Computed values

Within r2SCAN+rVV10, La2Ni2Te [P-6m2, hexagonal] is found to have an electrons per atom (filled shells, Te 5s) of 1.6, a band centre from the Fermi level (filled shells, Te 5s) of -11.33 eV, an electrons per atom (filled shells, Te 5p) of 4.4 and a band centre from the Fermi level (filled shells, Te 5p) of -2.99 eV.